crystal, symmetry, system, functional, remark, result
an extra Pt atom in amorphous HfO2, -, "charge -1, mean over cells' lowest sites", r2SCAN, a learned potential made the glass, net atomic charge of Pt from Bader analysis -0.54 e; total spin magnetic moment 1 μB
molybdenum phosphide, P6̄m2, Ptᵢ center, r2SCAN, -, q_Bader(Pt) -1.24 e; magnetic moment on the Pt atom 0 μB; relaxation volume ΔV_rel 23.6 Å^3; d_min(Pt-P) 2.16 Å; d_min(Pt-Mo) 2.63 Å
hafnium carbide, Fm3̄m, "vacancy-assisted platinum migration, on the Hf sublattice, in a pair with one Hf vacancy", r2SCAN, -, QTAIM (Bader) net atomic charge of Pt at the saddle point -0.13 e; transition-state platinum magnetic moment 0 μB; saddle-point relaxation volume -2.4 Å^3; minimum Pt-C distance at the transition state 2.29 Å